Simulation summary

GdMo2Os4Fe6 (Immm, no. 71) by PBE+U → largest single-site spin moment (m_max) 6.960 μB
InGaSSe (P3m1, no. 156), under biaxial strain of -2.4% in the (0001) plane by r2SCAN+D4 → computed bandgap 1.5 eV
Al4As3Sb (Pmm2, no. 25), in the Ga4As3Sb lattice by DFT (PBEsol) → bulk elastic modulus 71 GPa
Mo4SSe7 (Pm), -3% biaxial strain in the (001) plane by PBE+D3(BJ) (remark: doubtful) → orientationally averaged effective hole mass (harmonic average) 1.246 m0